DFT results

crystal & space group & case & theory & remark & computed bandgap energy [eV] \\
\hline
RhHfGe & P$\bar{6}$2m & - & DFT (r2SCAN) & - & 0.00 \\
ordered Ga$_{0.5}$Al$_{0.5}$Bi(11$\bar{2}$0) & R3m & 6.7-Å-thick slab & hybrid DFT (HSE06) & doubtful & 0.23 \\